Calculated properties

* the aqueous cleavage of the Ge-H bond of GeH3-H by HF2⁻, 3 further explicit waters, etchant at 1 mol/L, direct path with no adduct: ωB97M-V/SMD//B3LYP-D4 (remark: this method missed its lab check) complexation free energy at 25 °C (reactant complex minus separated reactants) 26.9 kJ/mol, free energy barrier measured from the isolated reactants at 25 °C for forming Ge–F and breaking Ge–H with H transfer 128.3 kJ/mol, relative Gibbs energy of the post-reaction complex (25 °C, separated reactants as zero) 10.4 kJ/mol
* the aqueous cleavage of the Si-H bond of SiH(SiH3)2-H (a cluster model of silicon) by OH⁻, no further explicit waters, etchant at 1 mol/L, associative path: ωB97M-V/C-PCM//B3LYP-D4 (remark: this method missed its lab check; with so few waters the separated reactants lie too high, so the etchant seems too reactive) complexation free energy at 25 °C (reactant complex minus separated reactants) 22.1 kJ/mol, G(TS1) − G(separated reactants) for Si–O formation at 25 °C 21.6 kJ/mol, G$_{rel}$ of the intermediate (adduct, 25 °C, separated reactants as reference) -51.2 kJ/mol, G$_{rel}$ of the second TS (Si–H bond rupture with H transfer, 25 °C, zero at the isolated reactants) -12.6 kJ/mol, relative Gibbs energy of the post-reaction complex (25 °C, separated reactants as zero) -96.7 kJ/mol
* Si–N bond cleavage in the silicon oxynitride cluster model Si(OSiH$_3$)$_3$-NHSiH$_3$ by H$_3$PO$_4$ in aqueous solution, 3 further explicit waters, etchant at 1 mol/L, associative path: ωB97M-V/C-PCM//B3LYP-D4 (remark: this method missed its lab check) complexation free energy at 25 °C (reactant complex minus separated reactants) 28.6 kJ/mol, G(TS1) − G(separated reactants) for Si–O formation at 25 °C 60.5 kJ/mol, G$_{rel}$ of the intermediate (adduct, 25 °C, separated reactants as reference) 23.4 kJ/mol, ΔG of TS2 vs. separated reactants (Si–N cleavage, 25 °C) 27.6 kJ/mol, relative Gibbs energy of the post-reaction complex (25 °C, separated reactants as zero) -12.2 kJ/mol
* HF$_2$⁻-induced splitting of SiH$_3$-SnH$_3$ (SiGeSn model cluster) at its Si–Sn bond under aqueous conditions, 3 further explicit waters, etchant at 1 mol/L, associative path: ωB97M-V/SMD//B3LYP-D4 (remark: this method missed its lab check) complexation free energy at 25 °C (reactant complex minus separated reactants) 29.6 kJ/mol, G(TS1) − G(separated reactants) for Si–F formation at 25 °C 59.9 kJ/mol, Gibbs free energy of the first intermediate (adduct) relative to the separated reactants at 25 °C 38.9 kJ/mol, ΔG of the second intermediate vs. separated reactants (bond broken, new group bound to the center, 25 °C) 38.2 kJ/mol, G$_{rel}$ of intermediate 3 (bond cleaved, new substituent on the central atom, 25 °C, zero at isolated reactants) 30.2 kJ/mol, Gibbs free energy of the fourth transition state (H transfer) relative to the separated reactants at 25 °C 42.5 kJ/mol
* aqueous-phase Si–O bond scission in the SiO$_2$ cluster model Si(OH)$_2$F-OSi(OH)$_3$ by CH3COOH, 3 further explicit waters, etchant at 1 mol/L, associative path: PBE0-D3(BJ)/SMD//B3LYP-D4 (remark: this method missed its lab check) complexation free energy at 25 °C (reactant complex minus separated reactants) -1.9 kJ/mol, G(TS1) − G(separated reactants) for Si–O formation at 25 °C 40.0 kJ/mol, Gibbs free energy of the first intermediate (adduct) relative to the separated reactants at 25 °C 36.0 kJ/mol, ΔG of TS2 vs. separated reactants (H transfer, 25 °C) 68.2 kJ/mol, Gibbs energy ΔG of the 2nd intermediate (addition complex) relative to the infinitely separated reactants at 25 °C 69.0 kJ/mol, ΔG‡ for Si-O bond cleavage via TS3 measured from the separated reactants at 25 °C 75.6 kJ/mol
* aqueous reaction of water with the SiO$_2$ model cluster Si(OSiH$_3$)F$_2$-OSiH$_3$ that breaks the Si–O bond, 3 further explicit waters, in pure water, associative path: r²SCAN-D4/SMD//B3LYP-D4 (remark: this method missed its lab check) complexation free energy at 25 °C (reactant complex minus separated reactants) 21.6 kJ/mol, G(TS1) − G(separated reactants) for Si–O formation at 25 °C 38.7 kJ/mol, Gibbs free energy of the first intermediate (adduct) relative to the separated reactants at 25 °C 22.1 kJ/mol, Gibbs energy ΔG of the 2nd intermediate (addition complex) relative to the infinitely separated reactants at 25 °C 25.0 kJ/mol, Gibbs free energy change at 25 °C from the isolated reactants to the third transition state (transfer of hydrogen) 32.0 kJ/mol, ΔG(separated reactants → adduct IM3) at 25 °C 35.7 kJ/mol
* aqueous cleavage of the B-N bond of B(OH)2-NHB(NH2)2 (a cluster model of boron nitride) by water (helped by H3PO4), 3 further explicit waters, etchant at 1 mol/L, associative path: PBE0-D3(BJ)/SMD//B3LYP-D4 (remark: this method missed its lab check) complexation free energy at 25 °C (reactant complex minus separated reactants) -12.6 kJ/mol, G(TS1) − G(separated reactants) for B–O formation at 25 °C 36.7 kJ/mol, Gibbs free energy of the first intermediate (adduct) relative to the separated reactants at 25 °C 12.8 kJ/mol, Gibbs energy ΔG of the 2nd intermediate (addition complex) relative to the infinitely separated reactants at 25 °C -1.4 kJ/mol, ΔG‡ for B-N bond cleavage via TS3 measured from the separated reactants at 25 °C 15.7 kJ/mol, relative Gibbs energy of the post-reaction complex (25 °C, separated reactants as zero) -32.2 kJ/mol
* reaction in which HF$_2$⁻, accompanied by NH$_4$⁺, splits the Si–N bond of the silicon nitride model fragment Si(NH$_2$)$_3$-NHSiH$_3$ in an aqueous medium, 3 further explicit waters, etchant at 1 mol/L, its parts already together, associative path: PBE0-D3(BJ)/SMD//B3LYP-D4 (remark: this method missed its lab check) complexation free energy at 25 °C (reactant complex minus separated reactants) 1.8 kJ/mol, G(TS1) − G(separated reactants) for Si–F formation at 25 °C 20.9 kJ/mol, Gibbs free energy of the first intermediate (adduct) relative to the separated reactants at 25 °C -36.3 kJ/mol, Gibbs energy ΔG of the 2nd intermediate (addition complex) relative to the infinitely separated reactants at 25 °C -9.1 kJ/mol, Gibbs free energy change at 25 °C from the isolated reactants to the third transition state (transfer of hydrogen) 3.7 kJ/mol, ΔG(separated reactants → adduct IM3) at 25 °C 3.9 kJ/mol
* cleavage of the Si–N bond of the silicon nitride cluster model Si(OH)$_3$-N(SiH$_3$)$_2$ by HCl in aqueous solution, 3 further explicit waters, etchant at 1 mol/L, its parts already together, direct path with no adduct: PBE0-D3(BJ)/SMD//B3LYP-D4 (remark: this method missed its lab check) complexation free energy at 25 °C (reactant complex minus separated reactants) 11.3 kJ/mol, Gibbs energy at 25 °C of the activated complex (forming Si···Cl, breaking Si···N) minus that of the isolated reactants 64.6 kJ/mol, relative Gibbs energy of the post-reaction complex (25 °C, separated reactants as zero) 19.9 kJ/mol
* H$_2$F$_3$⁻-induced rupture of the Si–O linkage of Si(OH)$_3$-OH in aqueous medium, 3 further explicit waters, etchant at 1 mol/L, associative path: PBE0-D3(BJ)/SMD//B3LYP-D4 (remark: this method missed its lab check) complexation free energy at 25 °C (reactant complex minus separated reactants) 9.1 kJ/mol, Gibbs free energy of the first transition state (Si-F bond formation and H transfer) relative to the separated reactants at 25 °C 54.4 kJ/mol, G$_{rel}$ of the intermediate (adduct, 25 °C, separated reactants as reference) 22.3 kJ/mol, ΔG of TS2 vs. separated reactants (Si–O cleavage, 25 °C) 29.2 kJ/mol, relative Gibbs energy of the post-reaction complex (25 °C, separated reactants as zero) -12.8 kJ/mol
* the aqueous cleavage of the Ge-O bond of Ge(OH)3-OSiH3 (a cluster model of SiGe's oxide) by NH3, 3 further explicit waters, etchant at 1 mol/L, associative path: ωB97M-V/C-PCM//B3LYP-D4 (remark: this method missed its lab check) complexation free energy at 25 °C (reactant complex minus separated reactants) 28.9 kJ/mol, G(TS1) − G(separated reactants) for Ge–N formation at 25 °C 31.8 kJ/mol, Gibbs free energy of the first intermediate (adduct) relative to the separated reactants at 25 °C 9.5 kJ/mol, relative free energy of TS2 at 25 °C (Ge-O bond formation, separated reactants taken as zero) 30.6 kJ/mol, Gibbs energy ΔG of the 2nd intermediate (addition complex) relative to the infinitely separated reactants at 25 °C 28.4 kJ/mol, G(TS3, 2 H transfers) − ΣG(isolated reactants) at 25 °C 63.7 kJ/mol
* aqueous Si–N bond cleavage by HF at a Si(NH$_2$)-NH corner site of the Si$_4$(NH)$_6$ cage model of silicon nitride (other corners H-terminated), 3 further explicit waters, etchant at 1 mol/L, direct path with no adduct: ωB97M-V/C-PCM//B3LYP-D4 (remark: this method missed its lab check) complexation free energy at 25 °C (reactant complex minus separated reactants) 12.0 kJ/mol, Gibbs energy at 25 °C of the activated complex (forming Si···F, breaking Si···N) minus that of the isolated reactants 29.3 kJ/mol, relative Gibbs energy of the post-reaction complex (25 °C, separated reactants as zero) -101.6 kJ/mol